1. FrCsAgAlCl6 (F-43m): r²SCAN lowest optical phonon at the zone centre (negative if imaginary) 50.24 cm⁻¹, mean electronic relative permittivity 3.187, long-wavelength refractive index (mean over directions) 1.785, birefringence (extraordinary less ordinary index) 0.000
2. Mg3Y3PtSi2 (P-62m): SCAN density of states within about 0.2 eV of the Fermi level 0.357 states/eV per atom
3. LaSn (Cmcm): r²SCAN density of states within about 0.2 eV of the Fermi level 0.743 states/eV per atom, mean Fermi velocity 3.535 10⁵ m/s, Drude plasma energy (mean over directions) 2.850 eV, resistivity times mean free path, ρλ (mean over directions) 23.97 10⁻¹⁶ Ω m²
4. VPd2 (Immm), -2.4% uniaxial deformation along [001]: PBEsol (remark: without LO-TO splitting) top optical phonon 238 cm-1
5. CaIn2Te4 (Cccm): HSE06 calculated band gap 1.54 eV
6. KCl2F (P4/mmm): r²SCAN (remark: doubtful) hole mass (harmonic mean over directions) 2.141 m_e
7. MgAg4Zn2Ga (P4/mmm): PBEsol density of states within about 0.2 eV of the Fermi level 0.237 states/eV per atom
8. LaCoAl6 (P4/mmm): PBEsol energy of formation -0.37 eV/atom
9. Sc3Te2Se (P-3m1): r²SCAN lowest optical phonon at the zone centre (negative if imaginary) 95.68 cm⁻¹
10. Mg2Pd3Ga (P-3m1): LDA density of states within about 0.2 eV of the Fermi level 0.376 states/eV per atom
11. Sr2Ca2IBr7 (Cm): LDA (remark: doubtful: it includes the strain energy of another functional's geometry) energy of formation -2.31 eV/atom
12. Hf2C (P-31m): HSE06 lowest optical phonon at the zone centre (negative if imaginary) 47.27 cm⁻¹